DFT-HSE06 run on HfPdIn2 (P4/mmm, tetragonal), Ga_In defect, 1-in-16 replacement finished: electronic density of states near the Fermi level (within about 0.4 eV) = 0.322 states/eV per atom
DFT-r2SCAN run on CrPS3Te (C2/m), sheet, 1 layer finished: EA = 5.1 eV